{"compound": "tetragonal ordered Mg₀.₂Hg₀.₈S (001)", "space_group": "#119", "system": "terminated by a half layer of Hg over S, Hg, S, Hg, S and Mg, from the bulk band edges", "method": "r2SCAN+rVV10", "electron affinity [eV]": 5.29}
{"compound": "cubic ordered Mg₀.₇₅Hg₀.₂₅Se (100)", "space_group": "#215", "system": "terminated by Hg (out of MgHg) over 2 Se, from the bulk band edges", "method": "r2SCAN+rVV10", "electron affinity [eV]": 4.43}
{"compound": "monoclinic CaNbF₇ (111̄)", "space_group": "#11", "system": "terminated by F over 3 F, from the bulk band edges", "method": "HSE06", "electron affinity [eV]": 4.35}
{"compound": "orthorhombic AsPO₅ (001)", "space_group": "#19", "system": "terminated by 2 O over As, from the bulk band edges", "method": "r2SCAN", "electron affinity [eV]": 6.98}
{"compound": "rhombohedral InF₃ (011̄5)", "space_group": "#167", "system": "terminated by a half layer of In over F, from the bulk band edges", "method": "HSE06", "electron affinity [eV]": 5.94}
{"compound": "Ba2Gd(BO3)2Cl", "space_group": "P21/m", "system": "(001) surface, ending in Ba over Cl, from the bulk band edges", "method": "HSE06", "electron affinity [eV]": -0.17}
{"compound": "monoclinic Zn₃TeSe₂ (010)", "space_group": "#9", "system": "terminated by ZnTeSe over Zn, from the bulk band edges", "method": "r2SCAN+rVV10", "electron affinity [eV]": 3.97}
{"compound": "Mn2AlCr3Se8", "space_group": "R-3m", "system": "(01-12) surface, ending in half a plane of Mn over 2 Se and 2 Cr, from the bulk band edges", "method": "r2SCAN", "electron affinity [eV]": 5.06}
{"compound": "orthorhombic CsTmZnTe₃ (010)", "space_group": "#63", "system": "terminated by a half layer of Cs over a half layer of Cs and 2 Te, from the bulk band edges", "method": "r2SCAN+rVV10", "remark": "4f levels left out", "electron affinity [eV]": 0.86}
{"compound": "tetragonal CuAlGeS₄ (001)", "space_group": "#82", "system": "terminated by 2 S over CuAl, from the bulk band edges", "method": "HSE06", "electron affinity [eV]": 3.70}
{"compound": "monoclinic Ag₂SiS₃ (001)", "space_group": "#14", "system": "terminated by a half layer of Ag over 2 S, Ag, S, 2 Si, S, Ag, 2 S and 2 Ag, from the bulk band edges", "method": "r2SCAN", "electron affinity [eV]": 3.78}
{"compound": "tetragonal Hf₃GeO₈ (001)", "space_group": "#121", "system": "terminated by 2 O over 2 Hf, from the bulk band edges", "method": "HSE06", "electron affinity [eV]": 2.53}
{"compound": "MgHg3S4", "space_group": "P-43m", "system": "(110) surface, ending in half a plane of Hg2S2 over MgHgS2, from the bulk band edges", "method": "HSE06", "electron affinity [eV]": 6.13}
{"compound": "hexagonal LaPO₄ (213̄0)", "space_group": "#180", "system": "terminated by O (out of La₂P₂O₂) over LaPO₃ (out of LaPO₆), O, LaPO₂ (out of La₂P₂O₂), O, LaPO₅ (out of LaPO₆) and O, from the bulk band edges", "method": "r2SCAN", "electron affinity [eV]": 2.02}
{"compound": "hexagonal V₃AsTe₃ (213̄1)", "space_group": "#176", "system": "terminated by V over Te, from the bulk band edges", "method": "r2SCAN", "electron affinity [eV]": 4.64}
{"compound": "double perovskite Y₂CoRuO₆ (010)", "system": "terminated by 2 O over Y, from the bulk band edges", "method": "HSE06", "electron affinity [eV]": 3.70}
{"compound": "hexagonal BaSn₃O₄ (213̄0)", "space_group": "#190", "system": "terminated by Sn over Sn, 2 O (out of Sn₂O₂), BaO (out of BaSnO), BaO, Sn, Sn, SnO₂ (out of Sn₂O₂) and 2 O, from the bulk band edges", "method": "HSE06", "electron affinity [eV]": 2.54}
{"compound": "cristobalite-type BAsO₄ (112)", "system": "terminated by O over 2 O, from the bulk band edges", "method": "r2SCAN", "electron affinity [eV]": 4.67}
{"compound": "triclinic MnSnF₄ (001)", "space_group": "#2", "system": "terminated by Sn over 2 F, from the bulk band edges", "method": "r2SCAN+U", "electron affinity [eV]": 2.36}
{"compound": "RbNaO", "space_group": "P4/nmm", "system": "(100) surface, ending in half a plane of RbNaO over RbNaO, from the bulk band edges", "method": "r2SCAN", "electron affinity [eV]": -0.60}
{"compound": "ordered inverse spinel Mn₂TiO₄ (110)", "system": "terminated by a half layer of Mn over O, from the bulk band edges", "method": "r2SCAN+U", "electron affinity [eV]": 2.77}
{"compound": "double perovskite Sr₂NiTeO₆ (201̄)", "space_group": "#12", "system": "terminated by a half layer of Ni over SrO₂, from the bulk band edges", "method": "r2SCAN+U", "electron affinity [eV]": 2.37}
{"compound": "scheelite-type KTcO₄ (101)", "space_group": "#88", "system": "terminated by K over O, from the bulk band edges", "method": "HSE06", "electron affinity [eV]": 2.94}
{"compound": "Ba2InSn", "space_group": "P21/m", "system": "(001) surface, ending in Ba over In, from the bulk band edges", "method": "HSE06", "electron affinity [eV]": 1.62}
{"compound": "Ba3Sc4O9", "space_group": "R-3m", "system": "(02-27) surface, ending in Ba (out of Ba3Sc4O9) over Ba2Sc4O9 (out of Ba3Sc4O9) and Ba3Sc4O9, from the bulk band edges", "method": "r2SCAN", "electron affinity [eV]": -0.24}
{"compound": "monoclinic Al₇BN₈ (021)", "space_group": "#8", "system": "terminated by Al₃BN₄ over Al₄N₃, from the bulk band edges", "method": "HSE06", "electron affinity [eV]": 2.28}
{"compound": "ZnIr2S4", "space_group": "Fd-3m", "system": "(100) surface, ending in half a plane of Zn over 2 S, from the bulk band edges", "method": "HSE06", "electron affinity [eV]": 3.66}
{"compound": "orthorhombic Sr₄Mn₃O₁₀ (001)", "space_group": "#64", "system": "terminated by a half layer of O over SrMnO₂, from the bulk band edges", "method": "r2SCAN+U", "electron affinity [eV]": 3.82}
{"compound": "9R-BaMnO₃ (011̄2)", "system": "terminated by a half layer of O over Ba, from the bulk band edges", "method": "HSE06", "electron affinity [eV]": 2.21}
{"compound": "half-Heusler VRuSb (111)", "system": "terminated by V over Ru, from the bulk band edges", "method": "HSE06", "electron affinity [eV]": 3.37}
{"compound": "MnMo2F12", "space_group": "P-1", "system": "(011) surface, ending in F over F and F, from the bulk band edges", "method": "HSE06", "electron affinity [eV]": 6.21}
{"compound": "orthorhombic Na₂TmWO₄(PO₄)", "space_group": "#73", "system": "(001) face, terminated by 2 O over W, from the bulk band edges", "method": "r2SCAN", "remark": "4f levels left out", "electron affinity [eV]": 2.60}